Calculated properties

We ran r2SCAN on LaPdGa2 (Cmmm) and found that its occupation n_5d per La atom is 2.0, its lanthanum 5d band centre (filled states only, Fermi level at zero) is -2.14 eV, its occupation n_4f per La atom is 0.1, its lanthanum 4f band centre (filled states only, Fermi level at zero) is -1.56 eV, its occupation n_4d per Pd atom is 9.2 and its palladium 4d band centre (filled states only, Fermi level at zero) is -3.57 eV.
When SrLa5As6 (C2/m) is calculated with r2SCAN+rVV10, the principal component of the electric field gradient at the strontium site is 0.18 ×10²¹ V/m², the η of the EFG at Sr is 0.31, the Sr quadrupolar coupling magnitude is 1.35 MHz and the max. NQR freq. (Sr) is 0.222 MHz.
We ran r2SCAN on La3Y3Au4 (Amm2) (remark: elastically unstable) and found that its theoretical density is 8.88 g/cc.
We ran r2SCAN+rVV10 on C8H8EuNO9 (P-1) and found that its Eu local moment is 5.98 Bohr magnetons.
We ran r2SCAN on BaIn6Sn (P4/mmm) and found that its volume-normalized absorption cross section of a small nanosphere in water (400–700 nm) is 10 μm²/μm³ and its volume-normalized absorption cross section of a small nanosphere in water (700–1350 nm) is 3.6 μm²/μm³.
We ran r2SCAN on Mn3SnN antiperovskite and found that its Mn 3d partial density of states at the Fermi level per eV per Mn atom is 0.35, its Sn 5s partial density of states at the Fermi level per eV per Sn atom is 0.032, its Sn 5p partial density of states at the Fermi level per eV per Sn atom is 0.31 and its N 2p partial density of states at the Fermi level per eV per N atom is 0.071.
When EuSc2O4 (Fd-3m) is calculated with r2SCAN shifted to the HSE06 gap, the direct-transition absorption coefficient α(589 nm) is 6.7 per μm and the ideal PCE at 0.5 μm absorber thickness (direct transitions only) is 23.7 %.
When VPd3Pt (Cmcm) is calculated with r2SCAN, the ΔHf is -0.3 eV atom⁻¹.
We ran r2SCAN shifted to the HSE06 gap on Ag2ClF (Cmce) and found that its refractive index along the a axis at 589 nm is 2.03, its refractive index for 589 nm light polarised parallel to the b-axis is 2.01 and its RI at 589 nm (along c) is 2.03.
We ran r2SCAN on RbBe2RhF8 (R-3m) and found that its VB1–VB2 splitting is 0.01 eV.
We ran r2SCAN on Y2Pt3Ge (R-3m) and found that its volume per atom is 18 A^3/atom.
We ran r2SCAN on Y3FeAl3Sn2 (P-62m) and found that its volume dependence of the magnetic moment, ∂ln m/∂ln V is 1.02 and its K is 77.0 GPa.
When Ba5Au2O8 (I4/mmm) is calculated with r2SCAN + spin-orbit coupling, the r2SCAN+SOC band gap is 1.67 eV.
When W2SiP (P4mm) is calculated with r2SCAN (remark: metallic, and in good metals electrons carry most of the heat), the κe (Wiedemann–Franz, 300 K) is 60 W/(m·K), the bulk-to-shear modulus ratio is 1.41, the longitudinal sound velocity is 6.17 km s⁻¹, the transverse sound velocity is 3.72 km s⁻¹, the average sound speed v_avg is 4.12 km s⁻¹, the Debye temperature (ΘD) is 510 K and the minimum lattice contribution to the thermal conductivity is 1.3 W/(m·K).
When Ba5Sr5In2 (C2/m) is calculated with r2SCAN, the elastic modulus c44 is 9.8 GPa, the elastic modulus c55 is 7.2 GPa, the elastic modulus c66 is 8.2 GPa, the elastic modulus c15 is 0.1 GPa, the elastic modulus c25 is 0.2 GPa and the elastic modulus c35 is -0.6 GPa.
When Cs2Ag2NpSe4 (C2/m) is calculated with r2SCAN+rVV10, the effective electron mass in the b direction is 4.5 m₀, the effective mass of electrons at an angle of 8° to the normal of the (100) plane is 5.8 m₀ and the electron m* at 8° relative to the c axis is 14 m₀.
Experiment gives Rb3BAs2 (C2/c) a density of 3.334 g/cm³ (monoclinic, single crystal, X-ray density). We ran r2SCAN+rVV10 on Rb3BAs2 (C2/c) and found that its energy above the convex hull is 0.0 meV per atom, its cohesion energy is 2.99 eV atom⁻¹ and its theoretical density is 3.41 g/cc.
We ran r2SCAN on La3Ta2P2N4 (I4/mmm) and found that its ε2 at 0.5 eV excluding the intraband (Drude) term is 1.3, its ε2 at 0.75 eV excluding the intraband (Drude) term is 0.89, its ε2 at 1 eV excluding the intraband (Drude) term is 1.1, its ε2 at 1.25 eV excluding the intraband (Drude) term is 2.8, its ε2 at 1.5 eV excluding the intraband (Drude) term is 4.5 and its ε2 at 2 eV excluding the intraband (Drude) term is 8.0.
When Na3Ca3AlSb4 (P63mc) is calculated with r2SCAN+rVV10, the ab-plane hole mass is 0.79 m₀ and the hole mass parallel to the c-axis is 0.16 m₀.
We ran r2SCAN + spin-orbit coupling on Tl2BaSn2S4 (C2/m) and found that its spin-orbit-induced spin splitting in the valence band is 0.00 meV, its coefficient α of the SOC-induced valence-band spin splitting is 0.00 eV Å, its SOC-induced conduction-band spin splitting is 0.00 meV and its conduction-band spin-splitting coefficient α is 0.00 eV Å.
We ran r2SCAN+rVV10 on C12H6O4·2H2O (P-1) and found that its average Bader volume of C is 10.8 Å³, its average Bader volume of H is 3.4 Å³ and its average Bader volume of O is 17.7 Å³.
We ran r2SCAN on VPd8Pt2 (C2/m) and found that its V local moment is 1.25 Bohr magnetons and its Pt local moment is -0.16 Bohr magnetons.
We ran r2SCAN+rVV10 on Ba4P2O (I4/mmm) and found that its ab-plane hole mass is 0.42 m₀ and its hole mass parallel to the c-axis is 1.5 m₀.
When Zr2Fe3Al (R-3m) is calculated with r2SCAN, the ρλ product along the least favorable axis is 18.8 ×10⁻¹⁶ Ω m².